Task: estimate the HSE result for Mg3Zn9Al2 (Immm).
Answer: N(E) within ~0.4 eV of E<sub>F</sub> 0.257 states/eV per atom

Task: estimate the HSE12s result for the (10-10) surface of SrZn2 (P63/mmc) (15.0 Å film) (remark: doubtful: it includes the strain energy of another functional's geometry).
Answer: surface energy per unit area 0.49 J m-2

Q: What does r²SCAN+D3(BJ) give for ordered Ge<sub>0.5</sub>Si<sub>0.5</sub>O<sub>2</sub>(001) (#113) (film thickness 5.6 Å)?
A: The electron affinity χ is 4.70 eV.

Task: estimate the PBEsol+D3(BJ) result for a neutral nitrogen self-interstitial in Al<sub>6</sub>AsNSb<sub>4</sub> (#5) (36-atom host supercell, chemical potentials taken from the elemental phases) (remark: doubtful: it includes the strain energy of another functional's geometry).
Answer: E<sub>f</sub> -1.22 eV

Q: What does GGA-PBEsol give for a neutral zirconium vacancy defect (site 1 of 2) in MgPd<sub>12</sub>Zr<sub>3</sub> (#123) (32-atom host supercell, chemical potentials taken from the elemental phases)?
A: The E<sub>f</sub> is 5.09 eV.

Task: estimate the GGA-PBEsol result for P<sub>2</sub>Rb<sub>4</sub>Zn (#166) (remark: doubtful).
Answer: static dielectric constant κ 8.6

Task: estimate the PET-OMat-S (machine-learned potential) result for Zn substituting for In in CdIn2Se4 (I41/amd) (1 in 8).
Answer: substitutional energy 0.75 eV

Task: estimate the MACE-MPA-0 (machine-learned potential) result for Al<sub>3</sub>TiZr<sub>4</sub> (#69) (remark: doubtful: the cell and its end members may not have kept one structure).
Answer: E<sub>mix</sub> (ref. Ti<sub>5</sub>Al<sub>3</sub> and Zr<sub>5</sub>Al<sub>3</sub>, both Fmmm) -15.18 meV/atom

Q: What does r²SCAN+SOC give for the (110) surface of YSc4 (I4/mmm) (7.0 Å film)?
A: The E<sub>vac</sub> − E<sub>F</sub> is 2.88 eV.

Q: What does PET-MAD-S 1.6 (machine-learned potential) give for Pb<sub>5</sub>SSe<sub>2</sub>Te<sub>2</sub>(010) (#12) (film thickness 4.4 Å)?
A: The surface energy per unit area is 0.21 J m-2.

Task: estimate the r²SCAN result for the (10-10) surface of LaIrAl (P-62m) (12.2 Å film).
Answer: surface energy per unit area 1.14 J m-2

Q: What does r²SCAN give for the neutral oxygen interstitial in Al<sub>2</sub>NiTi (#156) (36-atom host supercell, chemical potentials taken from the elemental phases)?
A: The E<sub>f</sub> is -3.19 eV.